First-principles data

| Compound | Theory | Shortest Ni(adsorbate)–Ni(surface) bond length [angstrom] | d(Cl_ads–Ni_surf), shortest [angstrom] | max. Ni-Cl bond length (adsorbate) [angstrom] |
|---|---|---|---|---|
| adsorbed NiCl2 on Ni(111) | rev-vdW-DF2 | 2.31 | 2.27 | 2.18 |